DFT results

| Compound | Symmetry | System | Functional | Electron affinity [eV] |
|---|---|---|---|---|
| trigonal Zr₃S₅Te | P31m | two-dimensional crystal, 2L | MGGAC | 5.32 |
| RbSnInCl6 | P312 | (11-20) surface, 14.1 Å film | optB88-vdW | 3.97 |